With ωB97X-D3(BJ), we obtain for gaseous TaCl4(Me-amd) (name: tetrachloro(N,N'-dimethylacetamidinato)tantalum) a shortest Ta-Cl distance (center to ligand) of 2.313 Å, a longest Ta-Cl distance (center to ligand) of 2.345 Å, a shortest Ta-N distance (center to ligand) of 2.116 Å, a longest Ta-N distance (center to ligand) of 2.122 Å, a smallest Cl-Ta-Cl angle of 90 degrees and a largest Cl-Ta-Cl angle of 178 degrees.